r²SCAN+rVV10 run on amorphous SiO2 with 4.1 OH per nm², C atom (in a molecule with no bond to the surface; bonded to 3 H and C; 2.9 Å above the adsorbate-free surface's top heavy atom) of intact adsorbed (3-aminopropyl)triethoxysilane, coverage 0.69 per nm² (remark: one small patch, and a learned potential made the glass; the surface is metastable, as it has a lower form) finished: bond length C-H = 1.09 Å, bond length C-C = 1.51 Å